First-principles data

Q: What does r2SCAN meta-GGA give for a CuInP2S6-type monolayer of CuInP2Se6 (in a form with the mobile ion in the middle plane, moved towards the other metal, on the polar form's lattice) (remark: not checked against measurements)?
A: The energy relative to the polar form is 126.88 meV per 10-atom cell.

Q: What does GGA-PBEsol give for single-layer CuInP$_{2}$S$_{6}$ with the CuInP$_{2}$S$_{6}$ structure (in a form with the mobile ion in the middle plane, moved towards the other metal, on the polar form's lattice) (remark: not checked against measurements)?
A: The energy relative to the polar form is 197.38 meV per 10-atom cell.